Computed values

ZrCs$_{2}$O$_{3}$ [Cmcm, no. 63], neutral H$_\text{i}$, relative to the pure elements, supercell of 36 atoms; r²SCAN (remark: doubtful); formation enthalpy 2.34 eV
Ti$_{5}$P$_{3}$ [P6$_{3}$/mcm, no. 193], neutral V$_\text{Ti}$ (8-fold site), supercell size: 32 atoms, chemical potential limit: P-rich; r2SCAN-L (remark: doubtful: it includes the strain energy of another functional's geometry); formation enthalpy -0.49 eV
Ga5AlN6 [Pm], neutral O interstitial, 24-atom cell, from the pure elements; MACE-MPA-0 (machine-learned potential); formation enthalpy 1.10 eV
InGa5Sb6 [P3m1], neutral Ga vacancy (site 5 of 5), 36-atom cell, from the pure elements; DFT-LDA (remark: doubtful: it includes the strain energy of another functional's geometry); formation enthalpy 2.24 eV
Al$_{4}$Ti$_{2}$Sc [I4/mmm, no. 139], neutral H$_\text{i}$, relative to the pure elements, supercell of 28 atoms; r²SCAN; formation enthalpy -0.49 eV
Hf6VC7 [C2/m], neutral C vacancy (site 4 of 4), 42-atom cell, from the pure elements; r²SCAN; formation enthalpy -0.15 eV
NbTaY$_{2}$Si$_{2}$ [P$\bar{4}$m2, no. 115], neutral Nb$_\text{i}$, relative to the pure elements, supercell of 24 atoms; r²SCAN; formation enthalpy 4.35 eV
GaIn$_{6}$PAs$_{6}$ [R3m, no. 160], neutral Ga$_\text{As}$ (site 1 of 6), relative to the pure elements, supercell of 42 atoms; GGA-PBEsol; formation enthalpy 1.78 eV
GaInPd$_{2}$Ti$_{2}$ [P$\bar{6}$m2, no. 187], neutral V$_\text{In}$, relative to the pure elements, supercell of 36 atoms; r²SCAN; formation enthalpy 1.32 eV
Y4AuGaO [P21/m], neutral Ga-on-Y antisite (next to 1 O), 28-atom cell, from the pure elements; r²SCAN; formation enthalpy 1.34 eV
HfGe$_{2}$SiO$_{8}$ [Pm, no. 6], neutral V$_\text{Ge}$ (site 1 of 2), relative to the pure elements, supercell of 48 atoms; N12 (remark: doubtful: it includes the strain energy of another functional's geometry); formation enthalpy 11.54 eV
In$_{4}$N$_{3}$As [P3m1, no. 156], neutral V$_\text{In}$ (site 3 of 4), relative to the pure elements, supercell of 32 atoms; GGA-PBEsol (remark: doubtful); formation enthalpy -0.21 eV
Ag$_{5}$Pd$_{2}$ [C2/m, no. 12], neutral Pd$_\text{Ag}$ (site 1 of 3), supercell size: 28 atoms, chemical potential limit: Ag-rich; PET-MAD-S 1.6 (machine-learned potential); formation enthalpy 0.27 eV
InGaAs2 [I-42m], neutral As-on-Ga antisite (site 1 of 2), 32-atom cell, from the pure elements; r2SCAN+D3(BJ); formation enthalpy 2.35 eV
ordered Hf$_{0.75}$Zr$_{0.25}$C [Pm$\bar{3}$m, no. 221], neutral V$_\text{Hf}$, relative to the pure elements, supercell of 32 atoms; HSE (remark: doubtful: it includes the strain energy of another functional's geometry); formation enthalpy 10.50 eV
SnBa$_{3}$N [P6$_{3}$/mmc, no. 194], neutral V$_\text{N}$, relative to the pure elements, supercell of 30 atoms; GGA-PBEsol; formation enthalpy 0.36 eV
Al$_{8}$NiY$_{2}$ [P4/mmm, no. 123], neutral V$_\text{Al}$ (site 2 of 3), relative to the pure elements, supercell of 33 atoms; rMS-RPBEl (remark: doubtful: it includes the strain energy of another functional's geometry); formation enthalpy 1.53 eV
Na2MnSnSe4 [P-4, No. 81], neutral Na monovacancy (VNa) (site 1 of 2), 32 atoms per supercell, pure elements as reference; r2SCAN+rVV10 (remark: doubtful: it includes the strain energy of another functional's geometry); formation enthalpy 2.90 eV
ScYN$_{2}$ [C2, no. 5], neutral Y$_\text{Sc}$ (site 1 of 3), relative to the pure elements, supercell of 36 atoms; r²SCAN; formation enthalpy 0.47 eV
Sn2Ge5Si [Pmm2], neutral Sn-on-Ge antisite (site 1 of 5), 32-atom cell, from the pure elements; optPBE-vdW (remark: doubtful: it includes the strain energy of another functional's geometry); formation enthalpy 0.41 eV
Al$_{2}$GaCuRh$_{2}$Hf$_{3}$ [Cm, no. 8], neutral V$_\text{Hf}$ (site 2 of 2), relative to the pure elements, supercell of 27 atoms; GGA-PBEsol; formation enthalpy 3.48 eV
Al$_{2}$Sc$_{3}$YN$_{6}$ [P2/m, no. 10], neutral V$_\text{Al}$, relative to the pure elements, supercell of 24 atoms; PET-OMat-S (machine-learned potential); formation enthalpy 5.97 eV
Sn$_{3}$Pd$_{4}$SrBa$_{2}$ [P$\bar{4}$m2, no. 115], neutral V$_\text{Pd}$ (site 2 of 3), relative to the pure elements, supercell of 30 atoms; r²SCAN; formation enthalpy 1.26 eV
Ti$_{2}$Zr$_{2}$HfN$_{5}$ [Immm, no. 71], neutral V$_\text{Zr}$, relative to the pure elements, supercell of 50 atoms; AM05 (remark: doubtful: it includes the strain energy of another functional's geometry); formation enthalpy 3.57 eV
Ir$_{4}$BaGe$_{6}$ [I$\bar{4}$2m, no. 121], neutral V$_\text{Ir}$, relative to the pure elements, supercell of 33 atoms; r2SCAN+SOC (remark: doubtful: it includes the strain energy of another functional's geometry); formation enthalpy 2.14 eV
ScSe [P6$_{3}$/mmc, no. 194], neutral V$_\text{Se}$ (site 1 of 2), supercell size: 32 atoms, chemical potential limit: Sc-rich; SG4; formation enthalpy 0.56 eV
ordered In$_{0.625}$Al$_{0.375}$As [Pm, no. 6], neutral V$_\text{As}$ (site 8 of 8), relative to the pure elements, supercell of 32 atoms; PET-OMat-S (machine-learned potential); formation enthalpy 2.56 eV
Mo$_{3}$WS$_{2}$Te$_{6}$ [Cm, no. 8], neutral V$_\text{Te}$ (site 1 of 6), relative to the pure elements, supercell of 24 atoms; DFT-LDA (remark: doubtful: it includes the strain energy of another functional's geometry); formation enthalpy 2.66 eV
ZrNb3C4 [R-3m], neutral Zr vacancy, 32-atom cell, from the pure elements; GGA-PBEsol; formation enthalpy 6.80 eV
ordered In$_{0.75}$Al$_{0.25}$N [Pmn2$_{1}$, no. 31], neutral V$_\text{N}$ (site 1 of 4), relative to the pure elements, supercell of 32 atoms; HSE (remark: doubtful: it includes the strain energy of another functional's geometry); formation enthalpy 1.74 eV
Au$_{2}$Pd$_{6}$Zr [C2/m, no. 12], neutral V$_\text{Pd}$ (next to 4 Au, 5 Pd and 3 Zr), relative to the pure elements, supercell of 36 atoms; BEEF-vdW (remark: doubtful: it includes the strain energy of another functional's geometry); formation enthalpy 1.34 eV
RuRh2NiAl4 [P4mm], neutral Rh vacancy (8-fold site), 32-atom cell, from the pure elements; r²SCAN; formation enthalpy 2.64 eV